Calculated properties

## unsupported 8-cation-layer (101) slab cleaved from ferroelectric o-HfO₂ (Pca21), polar c axis, bare surfaces
HSE06 on r²SCAN+rVV10 geometries results
remark: this method missed its lab check; it may have no barrier to the lower form; only metastable; the k-mesh can miss a band edge
ionisation potential from the bulk valence band maximum at the positively polarised face: 6.10 eV
IE from the bulk valence band edge (P⁻ face): 8.87 eV

## In-Ga-Zn oxide (amorphous, 4:1:1 metal atomic ratio), mean spectrum of 8 random O atoms, undefected host, quenched structure no. 1, broadening width 1 eV, energies corrected to reproduce the experimental peak in ZnO
LAK with a full core hole on r²SCAN geometries results
remark: such values missed their lab check; a learned potential made the glass
O K-edge absorption onset at a cross section of 0.25 Mb: 531.48 eV
O K-edge XAS centroid (528–548 eV): 538.40 eV
O K-edge XANES peak energy (peak 1 of 2): 533.6 eV
absorption peak position E_peak at the O K edge (peak 2 of 2): 537.6 eV

## oxygen interstitial (O_i) in a-In-Ga-Zn-O with In:Ga:Zn = 2:1:1, site-averaged
HSE06 (relaxed in HSE06) results
remark: a learned potential made the glass; not checked against measurements, and a related check on crystals missed
charge-state transition level (0/1−) under the CBM: 0.49 eV
charge-state transition level (1−/2−) under the CBM: 1.27 eV
charge-state transition level (0/2−) referenced to the VBM: 1.51 eV
charge-state transition level (0/1−) referenced to the VBM: 1.91 eV
charge-state transition level (1−/2−) referenced to the VBM: 1.11 eV

## SiO2 on Si(001) under 1.5% biaxial compression, Si atom (bonded to 1 H at 1.49 Å and 3 Si at 2.31 to 2.35 Å; 0.9 Å into the Si from the interface) in a stack
HSE06 ΔSCF results
remark: atoms' shifts narrowly missed their lab check; one small model of the interface; the frozen core made Si's shifts 12% too large in test molecules
Si 2p binding energy shift relative to the average inside the Si layer: 0.04 eV

## the gas-phase dissociation Co(acac) → Co + acac, acac: acetylacetonato
r²SCAN-D4//ωB97X-D3(BJ) results
remark: not checked against measurements
dissociation energy at 0 K: 3.86 eV

## bare ruthenium(0001), reaction Hf(NMe2)4 → C8H23HfN4* + H* (by C-H scission; Hf(NMe2)4 = tetrakis(dimethylamido)hafnium) at a full inhibitor layer of C6H6 (bound by C6H6 → C6H6*; 2.5 per nm²), less one molecule per cell,, surface cell area 1.57 nm², p = 10 Pa
transition-state theory on optB88-vdW//r²SCAN+rVV10 results
remark: not checked against measurements; an unconfirmed saddle; the inhibitors move aside, over an unknown barrier; with estimated vibrations
Arrhenius activation energy for reaction from the adsorbed state (250 °C): 0.69 eV
base-10 logarithm of the unimolecular rate constant from the adsorbed state in s⁻¹ at 250 °C: 6.5
log10 of the reaction probability at 250 °C: -7.0

## am-Ga₂O₃, O atom (neighbours Ga at 1.87 Å (which has 4 O), Ga at 1.88 Å (4 O), Ga at 1.92 Å (4 O); 3.11 Å from the defect) at an O vacancy holding one H (charge +1; as H on metal; the missing O was bonded to 3 Ga; nearest metals Ga at 1.9 Å, Ga at 2.2 Å, Ga at 2.3 Å, Ga at 3.3 Å and Ga at 3.7 Å)
r2SCAN results
remark: not checked against measurements; a learned potential made the glass; without the cell's charged background, about 0.2 eV higher per unit of positive charge; with the core hole its sign may differ
initial-state oxygen 1s core-electron binding energy minus its mean value in the film without defects: 0.82 eV
initial-state O 1s core-level shift (CLS) from the same atom's binding energy in the pristine structure: 0.63 eV

## rutile TiO₂ codoped with 1 Zn_Ti and 2 Sb_Ti per 8 f.u., most stable configuration found, fully relaxed cell, orthorhombic Imm2
DD-PBE0 on r²SCAN+rVV10 geometries results
remark: not checked against measurements
calculated band-gap energy: 3.55 eV